Calculated properties

CsKCl2 in Cmcm | PET-OMat-S (machine-learned potential) | wavenumber of the lowest-lying optical phonon at the Brillouin zone centre (negative if imaginary): 10.43 cm-1
K3NaS2O8 in P-3m1, at 10 GPa | PBEsol | wavenumber of the lowest-lying optical phonon at the Brillouin zone centre (negative if imaginary): 72.42 cm-1 | one-third of the trace of the high-frequency dielectric tensor: 2.579 | static refractive index n(0) averaged over directions: 1.606 | double refraction (n_e − n_o): 0.025 [measured: K3NaS2O8 (glaserite, P-3m1) at ambient pressure: refractive index 1.493 (at 589 nm, in the basal plane), size of the birefringence 0.006]
aluminum molybdenum nitride AlMoN2 in P-3m1 | PBEsol | wavenumber of the lowest-lying optical phonon at the Brillouin zone centre (negative if imaginary): 237.8 cm-1
Hf2ZrS2Se4, nanosheet, uniaxially strained in-plane by +2.25%, normal to a shortest lattice vector | r2SCAN | wavenumber of the lowest-lying optical phonon at the Brillouin zone centre (negative if imaginary): 53.30 cm-1
zinc-blende GaN in F-43m, +2.4% biaxial strain in the (110) plane, other dimensions held | GFN1-xTB (tight binding) | wavenumber of the lowest-lying optical phonon at the Brillouin zone centre (negative if imaginary): 374.3 cm-1
cadmium mercury bromide CdHgBr4 in C2/m | LDA | wavenumber of the lowest-lying optical phonon at the Brillouin zone centre (negative if imaginary): 40.88 cm-1
Mg2CdPAs in P3m1 | PET-OMAD-S (machine-learned potential) | wavenumber of the lowest-lying optical phonon at the Brillouin zone centre (negative if imaginary): 107.1 cm-1
WTi2Se6 in C2/m | GFN1-xTB (tight binding) (remark: doubtful: it relaxed to a cell whose proportions differ from the given one's by over 8%) | wavenumber of the lowest-lying optical phonon at the Brillouin zone centre (negative if imaginary): -54.46 cm-1